DFT results

Task: estimate the r2SCAN result for a Ga atom (neighbours O at 1.82, 1.83 and 1.85 Å; H at 1.62 Å; nearest metal Zn at 3.16 Å; 1.62 Å from the defect) at an O vacancy holding one H (charge -1; as H on metal; the missing O was bonded to 2 In and 1 Ga; nearest metals Ga at 1.7 Å, In at 1.9 Å, Ga at 3.3 Å, Zn at 3.6 Å and In at 3.7 Å) in low-density amorphous InGaZnO₄ (4.75 g/cm³) (remark: such values missed their lab check; a learned potential made the glass; it may ionize in a larger cell; metals trap two of the electrons, and in HSE06 such forms are almost never as stable as charge +1).
Answer: ⁷¹Ga C_Q 7.6 MHz and asymmetry ηQ of the quadrupole coupling tensor 0.19

Task: estimate the r2SCAN result for a Ga atom (bonded to 4 O; 3.45 Å from the defect) at interstitial H (charge +1; as a hydroxyl; nearest metals In at 2.6 Å, In at 2.7 Å, Ga at 2.8 Å, In at 2.8 Å and Ga at 2.9 Å) in amorphous indium gallium oxide with an atomic In:Ga ratio of 1:1 (remark: such values missed their lab check; a learned potential made the glass).
Answer: ⁷¹Ga C_Q -6.8 MHz and asymmetry ηQ of the quadrupole coupling tensor 0.83